First-principles data

[HSE06] orthorhombic As1 Mg1 P1 Si1 [No. 24]: theoretical bandgap energy = 1.9 eV